First-principles data

Calculations on interstitial O in a stack of amorphous HfO2 and amorphous SiO2 between TiN(001) electrodes with 1.7 more O per nm² (9.4 Å from the electrode's outer plane at interface 1 (with the amorphous HfO2) and 2.8 Å from the boundary between the oxides, in the amorphous HfO2, 8.6×10¹³ per cm²) with HSE (remark: one site in one model; includes another atom's leaving its site; the charge is unsure) yield a charge state adopted at the electrode's Fermi energy of -2 e.